r2SCAN gives Ru<sub>2</sub>YB<sub>2</sub> (space group Fddd) an integrated solar absorptance A<sub>sol</sub> of an optically flat surface of 48 %, a plasmonic FOM (−Re ε/Im ε) at 633 nm of 0.00, a reflectance at 633 nm of 52 %, a visible light transmission (VLT) at 10 nm film thickness of 23 %, a polarization contrast in reflectance at 633 nm of 6 points and a ratio of the second-largest to the largest principal plasma energy of 0.86.

r2SCAN predicts that GdReH9 (space group P-6m2) has an atomic volume of 7.6 Å^3/atom.